Simulation summary

crystal & symmetry & case & functional & remark & specific surface energy [J/m^2] \\
\hline
tetragonal Rb$_2$ZnGeTe$_4$(201) & I-42m & - & r²SCAN & - & 0.26 \\
cubic ScRh$_4$In$_3$(211) & Im-3m & - & r²SCAN & - & 1.64 \\
La5As4Te & Immm & (010) surface & r2SCAN+rVV10 & - & 0.71 \\
orthorhombic ScZr$_2$N$_3$(103) & Immm & - & PBEsol & - & 1.59 \\
orthorhombic Y$_2$Pd$_5$Zn$_5$(001) & Pmmm & a different cut & r²SCAN & - & 1.38 \\
cubic Sc$_3$AsTe$_3$(110) & I4$_1$32 & - & r2SCAN+rVV10 & - & 0.68 \\
monoclinic Mg$_{15}$NbSi$_{16}$O$_{48}$(010) & Cm & - & r²SCAN & - & 0.80 \\
rhombohedral Bi$_2$SeS$_2$(0001) & R-3m & - & r2SCAN+D4 & - & 0.12 \\
V10Ge3Si3 & Fmm2 & (010) surface & r²SCAN & - & 2.18 \\
BiAlTeO6 & P-31c & (10-12) surface & r2SCAN+rVV10 & - & 1.11 \\
beta1-Mg$_3$In(0001) & - & - & r2SCAN+rVV10 & - & 0.64 \\
triclinic Fe$_7$Ga(PO$_4$)$_8$(001) & P1 & - & r2SCAN+U & - & 0.65 \\
triclinic Sr$_4$Zr$_3$TiO$_{12}$(010) & P-1 & - & r²SCAN & - & 1.31 \\
triclinic BiGa$_{31}$O$_{48}$(01-1) & P1 & - & r²SCAN & - & 1.17 \\
tetragonal Sr$_4$In$_2$N(103) & I4$_1$/amd & - & r²SCAN & - & 0.64 \\
tetragonal GeAsTe$_2$(113) & P4/mmm & - & r2SCAN+rVV10 & - & 0.26 \\
triclinic Er$_2$(SeO$_3$)$_3$(010) & P-1 & - & r²SCAN & - & 0.44 \\
monoclinic CuHg$_2$GaS$_4$(001) & Cm & - & r²SCAN & - & 0.29 \\
tetragonal Ca$_2$Pd$_2$Pt$_2$P$_3$(110) & I-4m2 & - & r²SCAN & - & 1.16 \\
orthorhombic BaLa$_3$MgAlO$_8$(100) & Amm2 & - & r²SCAN & - & 1.16 \\
rhombohedral SrCu$_4$As$_2$(11-20) & R-3m & - & PBEsol & - & 0.92 \\
hexagonal Sc$_3$Pt$_5$(10-11) & P-62m & - & r²SCAN & - & 1.53 \\
orthorhombic ZrNiIr(103) & Imma & non-spin-polarized & r²SCAN & - & 2.34 \\
monoclinic Pd$_5$Bi$_2$(001) & C2/m & - & r²SCAN & - & 0.89 \\
rhombohedral Ti$_2$VMo$_2$(10-11) & R-3m & - & r²SCAN & - & 2.56 \\
tetragonal Sb$_2$OSe$_2$(112) & P4/nmm & - & r2SCAN+D4 & perhaps lowered by a distortion & 0.24 \\
hexagonal Sc$_2$NbB$_6$(20-21) & P6/mmm & - & r²SCAN & - & 3.18 \\
Ba3ZrRu2O9 & P63/mmc & (20-21) surface & r²SCAN & - & 1.29 \\
rhombohedral V$_6$MnGa(01-18) & R-3m & - & r²SCAN & - & 2.43 \\
Lu3Pd & Pnma & (011) surface & r²SCAN & - & 1.25 \\
Sc7Pt2S2 & C2/m & (201) surface & r²SCAN & - & 1.13 \\
monoclinic La$_2$ZnSnO$_6$(111) & P2$_1$/c & - & r²SCAN & - & 1.19 \\